DFT results

Calculations on Zr2BaSrO6 (space group P4/mmm, tetragonal) with PBE (remark: doubtful) yield a mean distance to the nearest neighbour of 2.261 Å, a lattice constant c of 8.388 Å and a mean distance from the Zr site to its 6 nearest neighbours of 2.097 Å. With PBEsol, we obtain for ordered Hf0.5Zr0.5O2 (space group Pmmn, orthorhombic) (+1.6% uniaxial strain along [100], other dimensions held) a mean distance to the nearest neighbour of 2.071 Å, a shortest distance from Zr to its first shell of neighbours of 2.071 Å and a longest distance from Zr to its first shell of neighbours of 2.087 Å. Calculations on InSbTe3 (space group Immm, orthorhombic) (on the lattice of BiSbTe3) with PBE yield a mean distance to the nearest neighbour of 3.112 Å and a mean distance from the In site to its 6 nearest neighbours of 3.194 Å. Calculations on ordered In0.75Ga0.25Se (space group P3m1, trigonal) (+1.8% shear strain between [1-100] and [0001]) with PBE+D3(BJ) yield a mean distance to the nearest neighbour of 2.616 Å, a shortest distance from In to its first shell of neighbours of 2.626 Å and a longest distance from In to its first shell of neighbours of 2.789 Å. With PBEsol, we obtain for Ge5SiN8 (space group R-3m) (-2.4% biaxial strain in the (0001) plane, other dimensions held) a mean distance to the nearest neighbour of 1.875 Å, a shortest distance from Ge to its first shell of neighbours of 1.855 Å and a longest distance from Ge to its first shell of neighbours of 1.966 Å. Calculations on Ni3Se2 (nickel subselenide) (space group R32, rhombohedral) (on the lattice of Ni3S2) with PBE yield a mean distance to the nearest neighbour of 2.256 Å and a mean distance from the Se site to its 6 nearest neighbours of 2.308 Å. With PBE, we obtain for γ''-iron mononitride (+1.5% biaxial strain in the (001) plane, other dimensions held) a mean distance to the nearest neighbour of 1.852 Å, a shortest distance from Fe to its first shell of neighbours of 1.852 Å and a longest distance from Fe to its first shell of neighbours of 1.852 Å. Calculations on HfZr4N5 (space group C2/m) (+1.5% shear strain between [010] and [100]) with PBE yield a mean distance to the nearest neighbour of 2.261 Å, a shortest distance from Hf to its first shell of neighbours of 2.241 Å and a longest distance from Hf to its first shell of neighbours of 2.270 Å. Calculations on SnSi13 (space group R3, rhombohedral) (on the lattice of GeSi13) with r2SCAN yield a mean distance to the nearest neighbour of 2.342 Å and a mean distance from the Sn site to its 4 nearest neighbours of 2.538 Å. Calculations on PbSnBr4 (space group P2/m, monoclinic) (+1.8% shear strain between [010] and [001]) with rev-vdW-DF2 yield a mean distance to the nearest neighbour of 3.019 Å, a shortest distance from Pb to its first shell of neighbours of 3.048 Å and a longest distance from Pb to its first shell of neighbours of 3.060 Å. Calculations on tetragonal diruthenium trisilicide (-4.5% uniaxial strain along [001], other dimensions held) with PBEsol yield a mean distance to the nearest neighbour of 2.288 Å, a shortest distance from Ru to its first shell of neighbours of 2.265 Å and a longest distance from Ru to its first shell of neighbours of 2.992 Å. Calculations on Al2PBi (space group P3m1, trigonal) (+2.4% biaxial strain in the (11-20) plane, other dimensions held) with PBEsol yield a mean distance to the nearest neighbour of 2.517 Å, a shortest distance from P to its first shell of neighbours of 2.401 Å and a longest distance from P to its first shell of neighbours of 2.549 Å.